| Formula | Symmetry | Theory | Result | lab value |
|---|---|---|---|---|
| InO3Rh perovskite | - | r2SCAN | calculated density 8.00 g/cm³; energy above the convex hull of competing phases 47 meV/atom; energy of cohesion 4.60 eV/atom | - |
| Mo3O12V2 | P1 | r2SCAN+U | calculated density 3.29 g/cm³ | - |
| BaO6RbTaZr | Cmcm | r2SCAN | calculated density 6.52 g/cm³; energy of cohesion 6.55 eV/atom | - |
| LuNb3O13Pb4 | P1 | r2SCAN | calculated density 7.92 g/cm³; energy of cohesion 5.89 eV/atom | - |
| W | Pm-3n | r2SCAN | calculated density 18.92 g/cm³; energy above the convex hull of competing phases 111 meV/atom; energy of cohesion 7.86 eV/atom; Fermi-level density of states 0.30 per eV per atom | density 19 g/cm³ (β-W (A15), X-ray density from lattice constant); W (Im-3m): cohesive energy 8.8 eV per atom (sublimation energy) |
| Cr2P | P21/m | r2SCAN | calculated density 5.62 g/cm³; energy above the convex hull of competing phases 157 meV/atom; energy of cohesion 3.70 eV/atom; Fermi-level density of states 0.68 per eV per atom | - |
| O5SnZr2 | P-1 | r2SCAN | calculated density 5.91 g/cm³; energy of cohesion 6.71 eV/atom | - |
| S13V7 | P-3 | r2SCAN | calculated density 3.55 g/cm³; energy above the convex hull of competing phases 23 meV/atom; energy of cohesion 4.63 eV/atom; Fermi-level density of states 0.20 per eV per atom | - |
| KLi5Nb6O12 | R-3m | r2SCAN | calculated density 5.67 g/cm³; energy above the convex hull of competing phases 15 meV/atom; energy of cohesion 5.94 eV/atom | - |
| MoO6Te | R-3 | r2SCAN+U | calculated density 5.50 g/cm³; energy above the convex hull of competing phases 53 meV/atom | - |
| ScAu2In | Cmcm | r2SCAN | calculated density 11.49 g/cm³; energy above the convex hull of competing phases 30 meV/atom; energy of cohesion 3.99 eV/atom; Fermi-level density of states 0.46 per eV per atom | - |
| Sr2CoMnSi2O10 | P21/c | r2SCAN | calculated density 4.54 g/cm³; energy above the convex hull of competing phases 66 meV/atom; energy of cohesion 5.65 eV/atom | - |
| K19BaO(CN2)8F3 | Cm | r2SCAN+rVV10 | calculated density 2.45 g/cm³; energy above the convex hull of competing phases 20 meV/atom; energy of cohesion 4.41 eV/atom | - |
| Ta17Sb3Se4 | Cmm2 | r2SCAN | calculated density 13.42 g/cm³; energy above the convex hull of competing phases 121 meV/atom; energy of cohesion 6.61 eV/atom; Fermi-level density of states 0.42 per eV per atom | - |
| AsBr2La8LuS8SbSc7Se12 | P1 | r2SCAN | calculated density 5.15 g/cm³; energy above the convex hull of competing phases 49 meV/atom; energy of cohesion 5.31 eV/atom | - |
| Mg2NiO3 | C2/m | r2SCAN+U | calculated density 4.66 g/cm³; energy above the convex hull of competing phases 7 meV/atom | - |
| AlCaNdO4 | Cmmm | HSE06 | calculated density 5.58 g/cm³; energy above the convex hull of competing phases 18 meV/atom | AlCaNdO4 (K2NiF4 type, I4/mmm): density 5.52 g/cm³ |
| CdLi2S2 | Pna2_1 | r2SCAN+rVV10 | calculated density 3.38 g/cm³; energy of cohesion 3.28 eV/atom | - |
| Ga2S3 | I41/amd | r2SCAN | calculated density 4.01 g/cm³; energy above the convex hull of competing phases 107 meV/atom; energy of cohesion 3.59 eV/atom | Ga2S3 (Cc): density 3.6 g/cm³, cohesive energy 3.92 eV per atom (heats of formation) |
| AlSiCN | P3m1 | r2SCAN+rVV10 | calculated density 3.25 g/cm³; energy above the convex hull of competing phases 30 meV/atom; energy of cohesion 6.24 eV/atom | - |
| C4ScV4 | I4/m | r2SCAN | calculated density 5.20 g/cm³; energy of cohesion 6.57 eV/atom; Fermi-level density of states 0.327 per eV per atom | - |
| strontium calcium orthosilicate | Pnma | r2SCAN | calculated density 3.49 g/cm³; energy above the convex hull of competing phases 7 meV/atom; energy of cohesion 6.13 eV/atom | SrCaSiO4 (α'L, Pna21): density 3.946 g/cm³ (X-ray density) |
| caesium tetrafluoroargentate(III) | Cmc2_1 | r2SCAN | calculated density 4.10 g/cm³; energy above the convex hull of competing phases 36 meV/atom; energy of cohesion 3.06 eV/atom | - |
| Hf3C2S2 | R-3m | r2SCAN | calculated density 9.08 g/cm³; energy above the convex hull of competing phases 95 meV/atom; energy of cohesion 7.05 eV/atom; Fermi-level density of states 0.15 per eV per atom | - |
| Hf2IrRe | P4/mmm | r2SCAN | calculated density 17.62 g/cm³; energy of cohesion 7.64 eV/atom; Fermi-level density of states 0.313 per eV per atom | - |
| RbSc13Ti6S32 | P-1 | r2SCAN+rVV10 | calculated density 2.85 g/cm³; energy above the convex hull of competing phases 45 meV/atom; energy of cohesion 5.45 eV/atom | - |
| HPZr | P4/nmm | r2SCAN | calculated density 5.28 g/cm³; energy above the convex hull of competing phases 233 meV/atom; energy of cohesion 4.73 eV/atom; Fermi-level density of states 0.23 per eV per atom | - |
| VW12Pb | I4/mmm | r2SCAN | calculated density 17.54 g/cm³; energy above the convex hull of competing phases 100 meV/atom; energy of cohesion 7.30 eV/atom; Fermi-level density of states 0.42 per eV per atom | - |
| Cu2Ni9V3 | Cmmm | r2SCAN | calculated density 8.74 g/cm³; energy of cohesion 4.68 eV/atom; Fermi-level density of states 0.768 per eV per atom | - |
| nickel(II) perrhenate | P-3m1 | r2SCAN+U+rVV10 | calculated density 5.57 g/cm³; energy above the convex hull of competing phases -95 meV/atom | - |
| Ba3O9RaSr | I4mm | r2SCAN | calculated density 6.03 g/cm³; energy above the convex hull of competing phases 26 meV/atom; energy of cohesion 4.66 eV/atom | - |
| CdFHS | Pmn2_1 | r2SCAN+rVV10 | calculated density 3.75 g/cm³; energy above the convex hull of competing phases 64 meV/atom; energy of cohesion 3.07 eV/atom | - |